* ZnSc4As4S (space group R3m), -1.5% uniaxial strain along [11-20], other dimensions held: r2SCAN meta-GGA mean NN distance 2.531 Å, min. As–1NN distance 2.390 Å, d_max from As to its first coordination shell 2.647 Å
* V4AuAsO2 (space group P-6m2), same cell size and shape as Ti4AuAsO2: r2SCAN meta-GGA mean NN distance 2.239 Å, V-site bond length averaged over the 3 nearest neighbours 2.060 Å
* Mn5Ni (space group Amm2), +3% uniaxial strain along [010], other dimensions held: r2SCAN meta-GGA mean NN distance 2.426 Å, min. Mn–1NN distance 2.412 Å, d_max from Mn to its first coordination shell 2.525 Å
* Y6IrO12 (space group R-3), uniaxial [0001] strain of +4.5%, laterally clamped: r2SCAN meta-GGA mean NN distance 2.117 Å, min. O–1NN distance 1.970 Å, d_max from O to its first coordination shell 2.336 Å
* BaSr3O8 (space group Pmm2), +2.25% shear strain between [001] and [100]: r2SCAN meta-GGA mean NN distance 1.845 Å, min. O–1NN distance 1.498 Å, d_max from O to its first coordination shell 1.515 Å
* Sc3Ir2Zn (space group P4/mmm), same cell size and shape as Sc3Co2Zn: DFT (PBEsol) mean NN distance 2.719 Å, Ir-site bond length averaged over the 8 nearest neighbours 2.718 Å
* SrIr2P2 (space group I4/mmm), uniaxial [110] strain of +3%, laterally clamped: r2SCAN meta-GGA mean NN distance 2.555 Å, min. Sr–1NN distance 3.280 Å, d_max from Sr to its first coordination shell 3.610 Å
* ScKS2O8 (space group C2/m), on the lattice of ScAgS2O8: r2SCAN meta-GGA mean NN distance 1.604 Å, K-site bond length averaged over the 2 nearest neighbours 2.574 Å